Computed values

| Formula | Symmetry | System | Theory | Remark | Mean density of states in a window of roughly ±0.4 eV centred on EF [states/eV per atom] |
|---|---|---|---|---|---|
| hafnium titanium vanadium nitride (HfTiVN3) | P-3m1 | - | PW91 | - | 0.544 |
| Ta5Si3 | Fmmm | Ge substituting for Si (9-fold site), 1 in 12 | DFT (PBE) | - | 0.347 |
| titanium molybdenum nitride (TiMo3N4) | P-6m2 | - | DFT (PBE) | - | 0.445 |
| calcium copper phosphide (CaCuP) | P63/mmc | S_P center, 1 in 8 | DFT (PBEsol) | doubtful | 0.241 |
| gold antimonide (Au5Sb) | R32 | neutral Vac_Sb center, 24-atom cell | DFT (PBE) | doubtful | 0.308 |
| Th3Al2 | P4/mbm | neutral Th interstitial, 30-atom cell | DFT (PBEsol) | - | 1.052 |
| rock-salt AlAs | Fm-3m | - | DFT-LDA | - | 0.354 |
| ZrSe3 | P21/m | - | DFT-LDA | - | 0.149 |